Simulation summary

[PBE+D3] In2GaAsSb2 (space group Imm2), (010) surface, 6.7 Å film (remark: doubtful: it includes the strain energy of another functional's geometry): surface formation energy = 0.60 J/m²
[PET-MAD-S 1.6 (machine-learned potential)] Au₂Pd (space group I4/mmm), (001) surface, 5.9 Å thick: surface formation energy = 1.06 J/m²
[PBE] Sc₄YN₅ (space group C2/m), (100) surface, 14.1 Å thick: surface formation energy = 2.78 J/m²
[PBEsol] Nb₂Ta₂HfC₅ (space group Cm), (010) surface, 8.9 Å thick: surface formation energy = 1.76 J/m²
[rigid-ion Morse (force field)] ordered Zr₀.₅Ti₀.₅O₂ (space group C2/m), (110) surface, 7.3 Å thick: surface formation energy = 1.51 J/m²
[PBEsol] PdIr (space group R-3m), (11-20) surface, 9.5 Å thick: surface formation energy = 2.62 J/m²
[PBE] Al₆NbHf (space group C2/m), (010) surface, 9.7 Å thick: surface formation energy = 1.88 J/m²
[PBE] NiCo₂Si₆ (space group P-3m1), (10-10) surface, 13.2 Å thick: surface formation energy = 1.82 J/m²
[MACE-MPA-0 (machine-learned potential)] MoTi₃N₂ (space group Imm2), (010) surface, 4.1 Å thick: surface formation energy = 1.94 J/m²
[PBE+D3(BJ)] AgCaAs (space group P6₃/mmc), (11-20) surface, 8.8 Å thick (remark: doubtful: it includes the strain energy of another functional's geometry): surface formation energy = 1.19 J/m²
[PBE] PdAgLi₂ (space group Fm-3m), (110) surface, 4.2 Å thick (remark: doubtful: it includes the strain energy of another functional's geometry): surface formation energy = 0.85 J/m²
[PW91] Heusler Rh₂MnGe, (110) surface, 8.5 Å thick (remark: doubtful: it includes the strain energy of another functional's geometry): surface formation energy = 1.40 J/m²
[r2SCAN] Al₂GaInSb₄ (space group Cm), (010) surface, 8.8 Å thick (remark: doubtful: it includes the strain energy of another functional's geometry): surface formation energy = 0.55 J/m²
[r2SCAN] NbP (space group P-6m2), (11-20) surface, 9.9 Å thick: surface formation energy = 2.47 J/m²
[PBE] ordered Mg₀.₅Zn₀.₅F₂ (space group P-42₁m), (100) surface, 9.5 Å thick: surface formation energy = 0.53 J/m²
[EAM (force field)] Nb (space group Im-3m), (110) surface, 7.0 Å thick: surface formation energy = 2.06 J/m² [observed: Nb (Im-3m): mean surface energy 2.1 J/m² (high temperature, near melting point)]
[PBE+D3] AlN (space group F-43m), (110) surface, 12.4 Å film (remark: doubtful: it includes the strain energy of another functional's geometry): surface formation energy = 2.58 J/m²
[PBEsol] B₃Al₂As₅ (space group C2), (100) surface, 16.5 Å thick (remark: doubtful: it includes the strain energy of another functional's geometry): surface formation energy = 1.46 J/m²
[LAK] B₃BiAsSb (space group P3m1), (11-20) surface, 7.3 Å thick (remark: doubtful: it includes the strain energy of another functional's geometry): surface formation energy = 0.91 J/m²
[PBE] Li₄PCl (space group R-3m), (11-20) surface, 8.4 Å thick (remark: doubtful: it includes the strain energy of another functional's geometry): surface formation energy = 0.38 J/m²
[PET-MAD-S 1.6 (machine-learned potential)] Ge₂Sb₂Te₅ (space group Cm), (010) surface, 12.0 Å thick: surface formation energy = 0.09 J/m²
[PET-OMAD-S (machine-learned potential)] ZnCdSrAs₂ (space group P3m1), (11-20) surface, 6.5 Å thick: surface formation energy = 0.63 J/m²
[PBEsol] marcasite-type FeSe2 (space group Pnnm), (010) surface, 11.6 Å film (remark: doubtful: it includes the strain energy of another functional's geometry): surface formation energy = 1.23 J/m²
[PBE] ferroelectric TaLiO₃, (11-20) surface, 5.1 Å thick (remark: doubtful: it includes the strain energy of another functional's geometry): surface formation energy = 0.90 J/m²